DFT results

VASP (PBEsol with hybrid band edges) gives 4H-SiC, doped with 10^17.9 cm⁻³ Al, grown at 2200 °C with anion share 1 and 10^−3 bar of hydrogen, annealed at 1250 °C (remark: hydrogen from H2 or its compound with the anion, whichever gives it the lower chemical potential) a log₁₀(p/cm⁻³) of 15.78, a log₁₀ of the charge carried by compensating defects in e per cm³ of 15.06 and a supersaturation expressed as a chemical potential difference of -1.80 eV.